At the DFT-PBEsol level, monoclinic (P21/c) Hf0.5Zr0.5O2 with La on 9.38% of the cation sites and P on 9.38% of the cation sites (stress-free, one quasi-random Hf13Zr13La3P3O64 cell) (remark: not checked against measurements) shows a mean optical dielectric constant of 4.85.
At the optB86b-vdW on r²SCAN geometries level, the point defect Ca_Si in TiSi in Pnma (remark: not checked against measurements) shows a solution energy of Ca relative to bulk Ca and bulk Si of 4.76 eV.
At the r²SCAN ΔSCF on r²SCAN+rVV10 geometries level, an N atom (bonded to 2 C and Si, and to Zr of the surface; one of 2 alike) of intact adsorbed SiH(NMe2)3 on hydroxylated (-111) face of monoclinic-phase ZrO2 bearing 4.5 bridging OH groups per square nanometer (coverage = 0.75/nm2) (remark: its lab check passed, but had no case like this; a bond of the surface opens) shows a N 1s core ionization energy (relative to the vacuum level of the surface with no adsorbate, calibrated using one experimental peak) of 403.90 eV.
At the BEEF-vdW on rev-vdW-DF2 geometries level, an ordered monolayer of the sulfonic acid C12H26O3S (R-SO3H → RSO3* + H*, R = dodecyl, H* on a surface anion) on adsorbate-free RuO2(110) (remark: not checked against measurements; r2SCAN+rVV10's magnetism here may be an artefact; a small difference, which magnifies errors; at one density or more, without spin, though the layer may be magnetic) shows a differential reaction energy per molecule from 2.55 to 3.40 molecules/nm² (negative = favorable) of -1.2 eV.
At the optB88-vdW//rev-vdW-DF2 level, Mo(NH3)P(PF3)4 on Mo/N-terminated β-Mo2N(001) (remark: the same calculation in rev-vdW-DF2 missed its lab check) shows a ΔE_form, energy zero set by solid Mo and HF, PH3, NH3 and H2 gases of -12.84 eV.
At the harmonic transition-state theory on rev-vdW-DF2 level, the reaction Hf(CH3)2Cp2* → Hf(CH2)(CH3)Cp2* + H* on Hf/N-terminated HfN(100) (remark: this method missed its lab check on barriers; an adsorbed state has a lower form, perhaps behind a barrier; the barrier may be too low, as DFT didn't follow the whole path) shows a log10 of the forward rate constant in s⁻¹ at 200 °C of 1.6, a log10 of the forward rate constant in s⁻¹ at 300 °C of 3.4 and a log10 of the forward rate constant in s⁻¹ at 400 °C of 4.6.
According to ωB97M-V//ωB97X-D3(BJ), the gas-phase dissociative ionization e⁻ + SiH2(SMe) → SiH2 + SMe⁺ (rearranged) + 2 e⁻ (remark: not checked against measurements) has a 0 K thermochemical threshold energy of 10.46 eV.
At the RPBE//rev-vdW-DF2 level, the elementary step Si2Cl6* → SiCl2SiCl3* + Cl* on the Si termination of C54-TiSi2(111) at 8.8 nm⁻² Si precoverage (A = 1.36 nm²) (remark: not checked against measurements) shows a reaction energy with each species adsorbed separately of -0.51 eV.